Cs3YNp2Se6 (space group C2/m) by r2SCAN+rVV10 -> energy above hull (E_hull) 2 meV/atom, atomization energy per atom 4.61 eV atom⁻¹, ρ 5.96 g/cm^3, formation energy per atom including spin-orbit coupling -1.846 eV atom⁻¹
lanthanum gallium silicide La2Ga2Si (space group Cmcm, no. 63) by r²SCAN -> stiffness coefficient c44 48.4 GPa, stiffness coefficient c55 67.7 GPa, stiffness coefficient c66 45.6 GPa